First-principles data

LDA+U predicts that C₁₀H₂₄Cu₂N₄O₈ [P-1, No. 2] (at a pressure of 8 GPa) (remark: not the ground state; doubtful) has a harmonic mean of the directional hole effective masses of 1.905 m_e.